[r²SCAN] Li₂CaTiO₄ [I4̄2m, no. 121]: lowest optical phonon frequency at Γ (imaginary shown as negative) = 191.3 cm-1, mean electronic dielectric constant ε_∞ = 3.524, orientationally averaged refractive index in the long-wavelength limit = 1.877, Δn (n_e − n_o) = -0.008
[DFT-LDA] TiSn₂Se₆ [C2/m, no. 12]: N(E) within ~0.2 eV of E_F = 0.360 states/eV per atom